ScZrFe10 [Pmmm, No. 47] was studied in r2SCAN meta-GGA, where its DOS at the Fermi level equals 0.52 per eV per atom. Within r2SCAN meta-GGA, La2Pt4ZnSi3 [P-4m2, No. 115] is found to have a DOS at the Fermi level of 0.49 per eV per atom. PrRu2Al10 [Cmcm, No. 63] was studied in r2SCAN meta-GGA, where its DOS at the Fermi level equals 0.22 per eV per atom. Within r2SCAN meta-GGA, VFe3Co2 [C2/m, No. 12] is found to have a DOS at the Fermi level of 0.57 per eV per atom.